First-principles data

Calculations on the gas-phase reaction AlCl3(NH3) → AlCl3 + NH3 with a collision-limit estimate on ωB97M-V//PBE0-D3(BJ) (remark: not checked against measurements) yield an upper-limit estimate of log10(k<sub>∞</sub> / s⁻¹) at T = 200 °C of 0.2, an upper-limit estimate of log10(k<sub>∞</sub> / s⁻¹) at T = 300 °C of 3.2 and an upper-limit estimate of log10(k<sub>∞</sub> / s⁻¹) at T = 400 °C of 5.2.